Calculated properties

Task: estimate the PBEsol+DMFT result for the (111) surface of Fe3As (space group Pm-3m) (6.2 Å film).
Answer: largest lasting moment of a d shell in the paramagnet 1.973 μB, largest instantaneous moment of a d shell 2.436 μB and mass enhancement of the quasiparticles 4.948

Task: estimate the r²SCAN+D3(BJ) result for a two-dimensional (2D) nanosheet of SiTeV (space group #129) (3L).
Answer: calculated band gap 0.00 eV

Q: What does HISS give for Ga incorporated on the Zn sublattice (Ga_Zn) in Nb6WZn (space group #139) (site fraction 1/4)?
A: The density of states within about 0.4 eV of the Fermi level is 0.803 states/eV per atom.

Q: What does r²SCAN+rVV10 give for CaLaFe2O6 (space group Pmn21)?
A: The density of states within about 0.4 eV of the Fermi level is 0.219 states/eV per atom, the spin polarisation near the Fermi level is 2.42 % and the largest spin moment on one atom is 3.647 μB.

Task: estimate the vdW-DF2 result for an AlHfPt(10-10) slab (space group #189) (18.4 Å thick layer).
Answer: work function 4.37 eV

Task: estimate the GW (G₀W₀@r²SCAN) result for AsGa.
Answer: calculated widest gap near the Fermi level 1.566 eV and calculated gap between filled and empty levels 1.566 eV
Experiment gives it a band gap of 1.43 eV (bulk).

Q: What does DFT (r2SCAN) give for Ag3Sc2 (space group #139)?
A: The volume is 19.2 Å³/atom.

Q: What does SevenNet-0 (machine-learned potential) give for Co3Ta2V (space group #194)?
A: The formation energy is -0.28 eV/atom.

Q: What does DFT (LDA) give for a neutral Ga-on-Pd antisite (Ga_Pd) in GaMgPdRh (space group #216) (periodic cell with 32 atoms)?
A: The density of states within about 0.4 eV of the Fermi level is 0.432 states/eV per atom.

Q: What does DFT (PBEsol) give for the (001) surface of GaAlP2 (space group P2/m) (6.5 Å film)?
A: The surface energy is 0.82 J/m2.

Task: estimate the DFT (r2SCAN) result for an AlCCrZr(11-20) slab (space group #187) (6.1 Å thick layer) (remark: doubtful).
Answer: work function 3.24 eV

Task: estimate the DFT (r2SCAN) result for AlInGa2O6 (space group P31).
Answer: density 4.382 g/cm³, mean distance to the nearest neighbour 1.851 Å, lattice constant a 5.794 Å, lattice constant c 14.75 Å, mean distance from In to its 5 nearest neighbours 2.118 Å and mean distance from Al to its 5 nearest neighbours 1.868 Å